First-principles data

Compound & Space group & Functional & E_f [eV atom⁻¹] \\
\hline
orthorhombic PtSc2TcO6 & Cmmm & r²SCAN & -2.25 \\